Simulation summary

Formula & Case & Method & Remark & Result \\
\hline
(101) surface of α-cristobalite SiO$_{2}$ with 4.9 F/nm² & ligand transfer F* + Hhfac → hfac* + HF, which hands hfac to a top Si atom (originally bonded to 3 O and 1 F), 1.63 nm² cell & rev-vdW-DF2//r2SCAN+rVV10 & r2SCAN+rVV10 missed its lab check on barriers & barrier height measured from the adsorbed state 1.32 eV; apparent activation barrier relative to the separated reactants 0.93 eV; reverse reaction barrier with the products still adsorbed 0.06 eV; effective activation energy E$_{a}$,eff (largest uphill climb from any state to a later one, desorption included) 1.32 eV \\
dimerized Si(100)-(2×1) surface saturated with one Cl atom per dimer atom & reaction aniline → NHPh* + H* (by N-H scission, opening one of the surface's Si-Si bonds), 1.18 nm² cell & HSE06-D3(BJ)//r2SCAN+rVV10 & r2SCAN+rVV10 missed its lab check on barriers & barrier height measured from the adsorbed state 1.54 eV; ΔE$_{TS}$ (vs. separated reactants) 1.13 eV \\